Task: estimate the EAM (force field) result for orthorhombic FeCo7 intermetallic [Pmm2].
Answer: bulk elastic modulus 181 GPa

Task: estimate the SevenNet-l3i5 (machine-learned potential) result for tetragonal aluminum bismuth arsenide Al2BiAs [P-4m2].
Answer: bulk elastic modulus 46 GPa

Task: estimate the rev-vdW-DF2 result for hexagonal B2NP [P-6m2].
Answer: bulk elastic modulus 91 GPa

Q: What does PBE+D3(BJ) give for hexagonal ordered W0.5Mo0.5SeTe [P-6m2]?
A: The bulk elastic modulus is 54 GPa.

Task: estimate the PET-OMat-S (machine-learned potential) result for HfTiNb2Si4 [Pm].
Answer: bulk elastic modulus 167 GPa

Task: estimate the GFN1-xTB (tight binding) result for tetragonal tin silicide SnSi5 [I-4m2].
Answer: bulk elastic modulus 81 GPa

Q: What does Stillinger-Weber (force field) give for Hg4Zn4S3Te5 [P3m1]?
A: The bulk elastic modulus is 62 GPa.

Task: estimate the PET-OMat-S (machine-learned potential) result for monoclinic chromium molybdenum nitride CrMo3N2 [C2/m].
Answer: bulk elastic modulus 261 GPa

Q: What does PET-MAD-S 1.6 (machine-learned potential) give for tetragonal tantalum arsenide TaAs [I4_1md]?
A: The bulk elastic modulus is 151 GPa.

Q: What does r2SCAN give for L12 Ga3Sc?
A: The bulk elastic modulus is 81 GPa.

Q: What does PBE give for orthorhombic CSiO4 [C222_1]?
A: The bulk elastic modulus is 55 GPa.

Task: estimate the PBE result for wurtzite SiGe [P63mc].
Answer: bulk elastic modulus 75 GPa

Q: What does PET-OMat-S (machine-learned potential) give for trigonal scandium gallium aluminum nitride Sc3GaAl2N6 [P3m1]?
A: The bulk elastic modulus is 154 GPa.

Task: estimate the PET-OMat-S (machine-learned potential) result for CoCu2Al [P4mm].
Answer: bulk elastic modulus 151 GPa

Q: What does PET-OMAD-S (machine-learned potential) give for PbGe [F-43m] (on the lattice of SnGe)?
A: The bulk elastic modulus is 66 GPa.

Q: What does MACE-MPA-0 (machine-learned potential) give for monoclinic magnesium zinc selenide Mg5ZnSe6 [C2/m]?
A: The bulk elastic modulus is 63 GPa.